| Compound | Symmetry | Theory | Mean interband ε2 from 800 to 2500 nm |
|---|---|---|---|
| Nb3Ge | I-4 | r2SCAN | 54 |
| monoclinic CoRh2Ga8 | C2/m | r2SCAN | 29 |
| tetragonal LaRh4B4 | P42/n | r2SCAN | 29 |
| monoclinic RbPTeSe3 | C2/m | r²SCAN+rVV10 | 2.6 |